Calculations on one HF molecule in hydrogenated amorphous silicon nitride (SiN:H) with 20% H (modelled as Si44N62H26) (at one cell's lowest site, centred 1.92 Å from the nearest atom of the undisturbed glass, closest contact H to N 1.45 Å) with r2SCAN on r2SCAN+rVV10 geometries (remark: not checked against measurements; the glass is a bond-switching model; for the intact gas, which may also react with the glass) yield an E_sol (vs. free gas, < 0 if bound) of -0.63 eV.

Calculations on an N DB with three Ga back bonds near the SiO2/Al0.25Ga0.75N interfaces on the polar faces (1.0 Å into the Al0.25Ga0.75N from interface 2, the N face, (000-1), of Al0.25Ga0.75N against SiO2, total charge 0, reaction: N• + H2 → N-H + H) with HISS (remark: one path at one site in one model; not checked against measurements) yield an IS energy referenced to the separated reactants, neutral dangling bond and gas-phase H2 of 0.75 eV, an apparent activation energy relative to the separated neutral dangling bond and gas-phase H2 of 1.29 eV, a relative energy of the final state (zero: separated neutral dangling bond and H2 gas molecule) of 0.18 eV and a reaction energy at infinite separation of reactants and products of -0.15 eV.

Calculations on Zn on Ta's site in TaSi2 (P6222) with optB86b-vdW on r2SCAN geometries (remark: not checked against measurements) yield a defect formation energy of dissolved Zn, chemical potentials fixed by bulk Zn and bulk Ta of 3.54 eV.

Calculations on Al(CH3)I(a) → AlI(a) + CH3(a) at the Al-terminated Al3Ti(110) surface with optB88-vdW//rev-vdW-DF2 (remark: the same calculation in rev-vdW-DF2 missed its lab check; the top lies below the separated reactants or products) yield a forward activation barrier from the adsorbed reactant of 0.46 eV.

With rev-vdW-DF2, we obtain for SiCl2F2 adsorbed on Ni/Si-terminated NiSi(111) an internal F-Si bond length of the adsorbate of 1.58 Å and an internal Si-Cl bond length of the adsorbate of 2.02 Å.

Calculations on the reaction O-H* + BuCN → O-(BuCN·H)* (BuCN = pentanenitrile) on amorphous SiO2 with 4.1 OH per nm² (1.45 nm² cell, gas at 10 Pa) with transition-state theory on HSE06-D3(BJ)//r2SCAN+rVV10 (remark: r2SCAN+rVV10 missed its lab check on sticking probabilities; a lower path may exist; one patch of a glass that a learned potential made; the slab has a lower form) yield an Arrhenius activation energy referenced to the adsorbed state at 250 °C of 1.89 eV, a log10(k/s⁻¹) from the adsorbed state at 250 °C of -5.4, a lg(k_rev/s⁻¹), T = 250 °C of 3.3 and a lg(r_f / s⁻¹) per site, reverse reaction excluded, T = 250 °C of -7.5.

Calculations on H2 adsorbed on AlN(0001), with NH2 on three in four of the top Al atoms and NH3 on the rest, carrying the product of N-H* + Mo(NtBu)2(NMe2)2 → N-Mo(NtBu)2(NMe2)* + HNMe2 (in-plane cell area 1.00 nm², pressure of the gas 10 Pa) with transition-state theory on HSE06-D3(BJ)//r2SCAN+rVV10 (remark: not checked against measurements; the polar slab has an unscreened field; the precursor's own reaction is doubtful) yield a base-10 logarithm of the equilibrium fractional coverage of the intact adsorbate at 250 °C, without reactions of -6.3.

Calculations on a +2 charged peroxide defect (self-trapped holes) in amorphous InGaZnO4 (average for sites at the top of the valence band, Fermi energy at the bottom of the conduction band, relative to the film without the defect) with HSE06 hybrid DFT (remark: a learned potential made the glass; not checked against measurements, and a related check on crystals missed) yield a formation energy in charge state +2 of 3.37 eV.

With DFT (PBEsol), we obtain for α-PbO2-type TiO2 with 3 Ge for Ti in 8 formula units (one quasi-random cell, stress-free) (remark: the same calculation in r2SCAN+rVV10 missed its lab check; these methods wrongly put other TiO2 phases below rutile; the α-PbO2-type cell's phonons weren't tested) a total-energy difference (this phase minus rutile) of -8.1 meV per formula unit.

Calculations on a supported Au_3 cluster on bare ZrN(100) (most stable cluster geometry obtained, surface reaction not included) with RPBE (remark: the same calculation in r2SCAN+rVV10 missed its lab check) yield an E_b/n relative to isolated adatoms (positive = attractive) of -0.09 eV, an energy per atom above the bulk-metal reference of -0.09 eV and a cluster binding energy per atom with respect to atoms in vacuum (> 0 if bound) of 2.55 eV.

With DFT-LDA, we obtain for an NbOI2-type monolayer of NbOBr2 (at +4% biaxial strain, in a form with the cell's two metals shifted opposite ways, on the polar form's lattice) (remark: not checked against measurements) a total energy with respect to the polar structure of 12.05 meV per 8-atom cell.

Calculations on AsH3 adsorbate on non-crystalline Al2O3 with an areal density of 7.2 OH groups per nm² (undissociated, 0.90 molecules/nm²) with r2SCAN+rVV10 (remark: one small patch, and a learned potential made the glass; the surface is metastable, as it has a lower form) yield a net QTAIM charge of the adsorbate of 0.03 e and a vacuum level shift upon adsorption of 0.04 eV.